First-principles data

compound, system, theory, remark, NQCC C_Q for ¹⁷O [MHz]
amorphous InGaZnO4, "O atom (bonded to 2 Ga and 2 Zn; 2.44 Å from the defect) at an O vacancy (charge 0; the missing O was bonded to 1 In, 1 Ga and 2 Zn; nearest metals Ga at 1.8 Å, In at 2.3 Å, Zn at 2.5 Å, Zn at 2.5 Å and Zn at 3.2 Å)", LAK on r²SCAN geometries, such values missed their lab check; a learned potential made the glass, 2.93